double perovskite Ca2InNbO6; r²SCAN; average self-force constant of Ca: 121 N/m; average self-force constant of In: 277 N/m; average self-force constant of Nb: 456 N/m; average self-force constant of O: 184 N/m
hexagonal Li2Ca2Si2O7 [P6122]; r²SCAN; average self-force constant of Li: 81 N/m; average self-force constant of Ca: 137 N/m; average self-force constant of Si: 745 N/m; average self-force constant of O: 288 N/m
cubic ordered Cd0.25Zn0.75S [P-43m]; r²SCAN; average self-force constant of Cd: 113 N/m; average self-force constant of Zn: 103 N/m; average self-force constant of S: 147 N/m
SrSi7P10 [P1]; r²SCAN; average self-force constant of Sr: 21 N/m; average self-force constant of Si: 242 N/m; average self-force constant of P: 190 N/m
monoclinic MgH2Se2O8 [P21/c]; r²SCAN; average self-force constant of Mg: 150 N/m; average self-force constant of H: 224 N/m; average self-force constant of Se: 985 N/m; average self-force constant of O: 321 N/m
Sr3AlAs3 [Cmce]; r²SCAN+rVV10; average self-force constant of Sr: 67 N/m; average self-force constant of Al: 150 N/m; average self-force constant of As: 97 N/m
Mg6CrS8 [Fm-3m]; r²SCAN; average self-force constant of Mg: 72 N/m; average self-force constant of Cr: 78 N/m; average self-force constant of S: 106 N/m
rhombohedral V2Fe3Ge2 [R3m]; r²SCAN; average self-force constant of V: 200 N/m; average self-force constant of Fe: 243 N/m; average self-force constant of Ge: 213 N/m
trigonal Li2Pt(OH)6 [P-3]; r²SCAN+rVV10; average self-force constant of Li: 51 N/m; average self-force constant of Pt: 777 N/m; average self-force constant of O: 401 N/m; average self-force constant of H: 266 N/m
MnP4 [Cc]; r²SCAN; average self-force constant of Mn: 335 N/m; average self-force constant of P: 249 N/m
Cs2GeS4 [C2/m]; r²SCAN+rVV10; average self-force constant of Cs: 28 N/m; average self-force constant of Ge: 274 N/m; average self-force constant of S: 130 N/m
orthorhombic Ba3Pt4Al4 [Cmcm]; r²SCAN; average self-force constant of Ba: 51 N/m; average self-force constant of Pt: 99 N/m; average self-force constant of Al: 117 N/m